With r2SCAN, we obtain for CdGeO₃ ilmenite a lattice thermal conductivity in r2SCAN with dispersion forces at 300 K in the best direction of 9.58 W/(m K).

Calculations on AlSiTe₃ in P3̄1m, trigonal with r2SCAN+D4 yield a lattice thermal conductivity in r2SCAN with dispersion forces at 300 K in the best direction of 6.5 W/(m K).

Calculations on SiS2 in P21/c with r2SCAN+D4 yield a lattice thermal conductivity in r2SCAN with dispersion forces at 300 K in the best direction of 8.0 W/(m K).

Calculations on the rubidium sodium oxide RbNaO in P4/nmm, tetragonal with r2SCAN yield a lattice thermal conductivity in r2SCAN with dispersion forces at 300 K in the best direction of 2.39 W/(m K).